AgIn [P-6m2]
functional: MACE-MPA-0 (machine-learned potential)
ΔE$_f$: 0.01 eV per atom

Zn$_3$CdTe$_4$ [P6$_3$mc, hexagonal]
functional: DFT-PBE
remark: doubtful: it includes the strain energy of another functional's geometry
ΔE$_f$: -0.44 eV per atom

In$_4$Se$_3$S [P3m1, trigonal]
functional: PET-OMAD-S+D3(BJ) (machine-learned potential)
ΔE$_f$: -0.46 eV per atom

In$_3$SbS$_2$Se$_4$ [Cm, monoclinic]
functional: PET-MAD-S 1.6+D3(BJ) (machine-learned potential)
ΔE$_f$: -0.62 eV per atom

Ta$_2$Si$_2$CGe$_3$ [Cmm2, orthorhombic]
functional: PET-MAD-S 1.6 (machine-learned potential)
ΔE$_f$: 0.27 eV per atom

CaTaO$_3$ [Pm$\bar{3}$m, cubic]
functional: DFT-PBEsol
ΔE$_f$: -2.88 eV per atom

TiZn$_2$ [Fd$\bar{3}$m, cubic]
functional: MACE-MPA-0 (machine-learned potential)
ΔE$_f$: -0.19 eV per atom

Cr$_2$O$_3$S$_3$ [Cmm2, orthorhombic]
functional: PBE+D3(BJ)
ΔE$_f$: -0.80 eV per atom

K$_4$SnS$_4$ [P$\bar{4}$3m, cubic]
functional: PW91
ΔE$_f$: -0.99 eV per atom

orthorhombic CsAgCl$_2$
functional: SCAN
remark: doubtful: it includes the strain energy of another functional's geometry
ΔE$_f$: -1.44 eV per atom

MoSbI [P-6m2]
functional: rev-vdW-DF2
ΔE$_f$: 0.18 eV per atom

MgNiO2 [R-3m]
functional: DFT (LDA)
remark: doubtful: it includes the strain energy of another functional's geometry
ΔE$_f$: -1.93 eV per atom